Calculated properties

Compound; Space group; System; Method; Result
La2RuCo3; P63/mmc; (10-10) surface, 4.4 Å film; DFT (r2SCAN); "density of states within about 0.2 eV of the Fermi level 0.820 states/eV per atom; spin polarisation near the Fermi level -11.88 %; largest spin moment on one atom 1.954 μB"
HfZrCuSi4(001) slab; Cmcm; 9.1 Å thick film; DFT (PBEsol); density of states within about 0.2 eV of the Fermi level 0.472 states/eV per atom
BaMgAu2Zn; -; (100) film, about 9 Å thick, with Pd for the outermost Au; hybrid DFT (HSE06); density of states within about 0.2 eV of the Fermi level 0.397 states/eV per atom
YZn4Ga2(100) slab; Cmmm; 10.1 Å thick film; DFT (PBEsol); density of states within about 0.2 eV of the Fermi level 0.382 states/eV per atom